First-principles data

r²SCAN predicts that Mg5RhZn [P4/mmm] has a C33 of 71.27 GPa, a C44 of 35.38 GPa, a ν_VRH of 0.288, a vL (polycrystal) of 5.150 km s⁻¹, a polycrystalline transverse sound velocity of 2.809 km s⁻¹ and a Debye temperature (elastic) of 346.4 K. PBEsol predicts that CaMg6Lu [P-6m2] has a C33 of 81.02 GPa, a C44 of 20.55 GPa, a ν_VRH of 0.312, a vL (polycrystal) of 4.371 km s⁻¹, a polycrystalline transverse sound velocity of 2.283 km s⁻¹ and a Debye temperature (elastic) of 260.6 K. r²SCAN gives Zr4NbN4 [I4/m] a C33 of 458.5 GPa, a C44 of 119.2 GPa, a ν_VRH of 0.253, a vL (polycrystal) of 7.615 km s⁻¹, a polycrystalline transverse sound velocity of 4.381 km s⁻¹ and a Debye temperature (elastic) of 616.0 K. r²SCAN predicts that CdPt5Si [P4/mmm, No. 123] has a C33 of 284.8 GPa, a C44 of 60.49 GPa, a ν_VRH of 0.361, a vL (polycrystal) of 4.243 km s⁻¹, a polycrystalline transverse sound velocity of 1.980 km s⁻¹ and a Debye temperature (elastic) of 264.1 K.